Simulation summary

CsBF4 (space group Pnma, no. 62) was studied in r²SCAN, where its average QTAIM atomic volume of Cs equals 35.5 Å³, its average QTAIM atomic volume of B equals 1.0 Å³ and its average QTAIM atomic volume of F equals 16.6 Å³.
Within r2SCAN+rVV10, Rb3UNp2S6 (space group C2/m) is found to have an average QTAIM atomic volume of Rb of 27.7 Å³, an average QTAIM atomic volume of U of 21.6 Å³, an average QTAIM atomic volume of Np of 21.5 Å³ and an average QTAIM atomic volume of S of 32.5 Å³.
Within r²SCAN, BaCuAl (space group Pnma, no. 62) is found to have an average QTAIM atomic volume of Ba of 30.6 Å³, an average QTAIM atomic volume of Cu of 31.1 Å³ and an average QTAIM atomic volume of Al of 21.0 Å³.
Fe4Ni7Pt (space group P-1, no. 2) was studied in r²SCAN, where its average QTAIM atomic volume of Fe equals 10.6 Å³, its average QTAIM atomic volume of Ni equals 11.2 Å³ and its average QTAIM atomic volume of Pt equals 16.8 Å³.
YCuZnAl (space group F-43m, no. 216) was studied in r²SCAN, where its average QTAIM atomic volume of Y equals 14.7 Å³, its average QTAIM atomic volume of Cu equals 19.0 Å³, its average QTAIM atomic volume of Zn equals 19.4 Å³ and its average QTAIM atomic volume of Al equals 15.7 Å³.
SrCoNb2N4 (space group Cmcm, no. 63) was studied in r²SCAN, where its average QTAIM atomic volume of Sr equals 14.5 Å³, its average QTAIM atomic volume of Co equals 9.1 Å³, its average QTAIM atomic volume of Nb equals 10.8 Å³ and its average QTAIM atomic volume of N equals 12.2 Å³.
Within r²SCAN, CaLaMgAg (space group P4mm, no. 99) is found to have an average QTAIM atomic volume of Ca of 16.7 Å³, an average QTAIM atomic volume of La of 29.1 Å³, an average QTAIM atomic volume of Mg of 33.6 Å³ and an average QTAIM atomic volume of Ag of 35.5 Å³.
C22H12MnO8 (space group P-1, no. 2) was studied in r2SCAN+rVV10, where its average QTAIM atomic volume of Mn equals 9.8 Å³, its average QTAIM atomic volume of H equals 5.5 Å³, its average QTAIM atomic volume of C equals 9.5 Å³ and its average QTAIM atomic volume of O equals 15.3 Å³.
Mg3NiIn (space group Pmma, no. 51) was studied in r²SCAN, where its average QTAIM atomic volume of Mg equals 7.6 Å³, its average QTAIM atomic volume of Ni equals 34.7 Å³ and its average QTAIM atomic volume of In equals 38.5 Å³.
Within r²SCAN, YbHfP2 (space group R-3m) is found to have an average QTAIM atomic volume of Yb of 14.8 Å³, an average QTAIM atomic volume of Hf of 13.4 Å³ and an average QTAIM atomic volume of P of 25.5 Å³.
Ag4Zn2Sn (space group I4/mmm, no. 139) was studied in r²SCAN, where its average QTAIM atomic volume of Ag equals 18.7 Å³, its average QTAIM atomic volume of Zn equals 14.5 Å³ and its average QTAIM atomic volume of Sn equals 23.1 Å³.
Within r²SCAN, Y2RhCu3 (space group Fmmm, no. 69) is found to have an average QTAIM atomic volume of Y of 15.4 Å³, an average QTAIM atomic volume of Rh of 24.9 Å³ and an average QTAIM atomic volume of Cu of 18.3 Å³.
WRh9Ga2 (space group P4/mmm) was studied in r²SCAN, where its average QTAIM atomic volume of W equals 12.6 Å³, its average QTAIM atomic volume of Rh equals 14.7 Å³ and its average QTAIM atomic volume of Ga equals 11.1 Å³.
LaZrAu2Ga2 (space group P-6m2) was studied in r²SCAN, where its average QTAIM atomic volume of La equals 23.2 Å³, its average QTAIM atomic volume of Zr equals 14.7 Å³, its average QTAIM atomic volume of Au equals 25.9 Å³ and its average QTAIM atomic volume of Ga equals 18.4 Å³.
Yb2AlGe3 (space group Pnma, no. 62) was studied in r²SCAN, where its average QTAIM atomic volume of Yb equals 16.7 Å³, its average QTAIM atomic volume of Al equals 9.9 Å³ and its average QTAIM atomic volume of Ge equals 28.4 Å³.
C12H7CuN6O2 (space group P21) was studied in r2SCAN+rVV10, where its average QTAIM atomic volume of Cu equals 12.4 Å³, its average QTAIM atomic volume of C equals 9.1 Å³, its average QTAIM atomic volume of O equals 18.9 Å³, its average QTAIM atomic volume of N equals 19.0 Å³ and its average QTAIM atomic volume of H equals 5.6 Å³.